* HfF$_{4}$ on a-SiO$_{2}$ with 4.1 F per nm², coverage 0.69 per nm², intact: ωB97M-V//r²SCAN+rVV10 (remark: not checked against measurements; one small patch, and a learned potential made the glass; the surface is metastable, as it has a lower form) adsorption energy (negative if bound) -0.77 eV
* MoO$_{2}$Cl$_{2}$ on the Si(100)-(2×1):H surface, one H on every dimer atom, coverage 0.85 per nm², intact: r²SCAN+rVV10 (remark: not checked against measurements; at best metastable, as a reacted form is lower in r2SCAN+rVV10) adsorption energy (negative if bound) -0.44 eV